First-principles data

1. La2CoGaO6 (C2/m): hybrid DFT (HSE06) calculated band gap 3.68 eV
2. orthorhombic O<sub>3</sub>SnSr (Pnma): r2SCAN+rVV10 shear modulus 86 GPa, Young's modulus 221 GPa
3. CrSi2-type HfSn<sub>2</sub>: DFT (r2SCAN) volume 22.3 Å³/atom
4. Ge<sub>2</sub>LaNb<sub>2</sub> (I4/mmm): DFT (r2SCAN) volume 20.9 Å³/atom
5. Ba<sub>2</sub>NiO<sub>6</sub>Re (Fm-3m): DFT (r2SCAN) density 7.85 g/cm³, energy above competing phases 31 meV/atom, cohesive energy 5.64 eV/atom, states at Fermi level 0.50 per eV per atom
6. Cr<sub>4</sub>FeZr<sub>9</sub> (P6<sub>3</sub>/mmc): r2SCAN, from the optical spectrum plasma energy of the free electrons 1.62 eV
7. Nb<sub>2</sub>Ta<sub>2</sub>Ti (C2/m): DFT (PBEsol) logarithmic mean energy of the phonons that couple, with spin-orbit coupling 14.3 meV, London penetration depth without defects, with spin-orbit coupling 56 nm, coherence length without defects, with spin-orbit coupling 9.0 nm, spread of the superconducting gap over the Fermi surface, with spin-orbit coupling 18 %, product of λ and the phonons' mean square energy, with spin-orbit coupling 388 meV²
8. La<sub>2</sub>O<sub>4</sub> (C2/m): hybrid DFT (HSE06) calculated least direct gap 5.39 eV, calculated band gap with spin-orbit coupling 5.18 eV, density 6.14 g/cm³, energy above competing phases -44 meV/atom
9. AgCdGaTe<sub>3</sub> (Cc): a fit to the RPA's screening (on r2SCAN's bands) inverse range of the screening 1.15 Å⁻¹
10. Cu<sub>4</sub>Si<sub>3</sub>Y (P4/mmm): isotropic Eliashberg theory in r2SCAN superconducting temperature by isotropic Eliashberg theory in r2SCAN, with any correction for spin-orbit coupling 0.0 K
11. Ag<sub>2</sub>Cl<sub>6</sub>Mo (R-3): hybrid DFT (HSE06) calculated least direct gap 1.06 eV
12. CuMnVO4 (Cmcm): r2SCANh magnetic moment 0.00 μB/atom